Simulation summary

crystal	system	functional	remark	E_m of the Rh self-interstitial along [1̄01] [eV]	E_m of the Rh self-interstitial along [12̄1] [eV]
Rh self-diffusion along the coincidence interface of Rh(111) with N-terminated WC-type TaN(0001)	matched at 16:13 surface cells, rotated by 13.9°, TaN strained by 1.5% and 1.5%	RPBE	the same calculation in r2SCAN missed its lab check; an idealized interface; may depend on the cell's width	1.29	1.29